Calculated properties

The band of the O-H stretch of weakly hydrogen-bonded OH bonded to Si (the lower in wavenumber of 2 such; 2 modes per cell) at the reacting site before the step O-H* + HfCp2Me2 → O-Hf(C5H5)2Me* + CH4 on α-cristobalite SiO2(101) with 4.9 single silanols per nm² (1.6 nm² cell) was studied in r2SCAN+rVV10 (remark: such values missed their lab check in r2SCAN+rVV10; rough for a hydrogen-bonded group), where its Morse estimate of the anharmonic vibrational wave number equals 3499 cm⁻¹.